Calculated properties

At the HSE06 on r²SCAN geometries level, a Ga atom (bonded to 4 O; 3.43 Å from the defect) at an O vacancy (charge 0; the missing O was bonded to 3 Ga; nearest metals Ga at 1.4 Å, Ga at 1.5 Å, Ga at 2.8 Å, Ga at 3.4 Å and Ga at 3.6 Å) in amorphous gallium zinc oxide with an atomic Ga:Zn ratio of 2:1 (remark: such values missed their lab check; a learned potential made the glass; includes a lasting rearrangement of the glass) shows a ⁷¹Ga quadrupole coupling C_Q (eQV_zz/h) of -21.3 MHz.
At the HSE06 on r²SCAN geometries level, a Ga atom (bonded to 4 O; 2.66 Å from the defect) at an O vacancy holding one H (charge +1; as H on metal; the missing O was bonded to 4 Ga; nearest metals Ga at 1.9 Å, Ga at 2.1 Å, Ga at 2.5 Å, Ga at 2.7 Å and Ga at 3.0 Å) in amorphous indium gallium oxide with an atomic In:Ga ratio of 1:5 (remark: such values missed their lab check; a learned potential made the glass; the structure isn't a minimum in HSE06; includes a lasting rearrangement of the glass) shows a ⁷¹Ga quadrupole coupling C_Q (eQV_zz/h) of -13.3 MHz.
At the LAK on r²SCAN geometries level, a Ga atom (bonded to 5 O; to 4 O without the defect; 3.78 Å from the defect) at an O vacancy holding two H (charge 0; as two H on metals; the missing O was bonded to 3 Ga; nearest metals Ga at 1.6 Å, Ga at 2.0 Å, Ga at 2.1 Å, Ga at 3.0 Å and Ga at 3.6 Å) in Ga2O3 in the amorphous state (remark: such values missed their lab check; a learned potential made the glass) shows a ⁷¹Ga quadrupole coupling C_Q (eQV_zz/h) of -18.3 MHz.
According to DFT-r2SCAN, a Ga atom (bonded to 4 O at 1.82 to 1.88 Å) in amorphous Ga-Zn oxide (Ga:Zn = 5:1) (defect-free, quenched sample 8) (remark: such values missed their lab check; a learned potential made the glass) has a ⁷¹Ga quadrupole coupling C_Q (eQV_zz/h) of 12.8 MHz and a ηQ of 0.63.